Calculated properties

According to r2SCAN, the (100) surface of Ba4Hf3TiO12 (Amm2) (ending in TiO2 over BaO and, on the other side, ending in BaO over HfO2, BaO, HfO2, BaO and HfO2) has a mean surface energy γ of 1.24 J/m^2, a position of filled surface states above the valence band edge of 0.47 eV and an isotropic part of the mean tensile surface stress of 1.6 N/m.
At the r2SCAN level, the (010) surface of Mo3Cr2MnB4 (Amm2) (ending in Mo over 2 Cr and, on the other side, ending in B over MoMnB2) shows a mean surface energy γ of 3.37 J/m^2 and an isotropic part of the mean tensile surface stress of 2.7 N/m.
At the r2SCAN level, a (001) slab of Sr2Ir5B4 (#69) (terminated by 2 Ir over Sr and, on the other side, terminated by Sr over 2 B) shows a mean surface energy γ of 2.34 J/m^2 and an isotropic part of the mean tensile surface stress of 1.3 N/m.
At the r2SCAN level, the (001) surface of Mg2CrRh5B2 (P4/mbm) (ending in Mg2CrB2 over 5 Rh and, on the other side, ending in 5 Rh over Mg2CrB2) shows a mean surface energy γ of 2.39 J/m^2 and an isotropic part of the mean tensile surface stress of 1.9 N/m.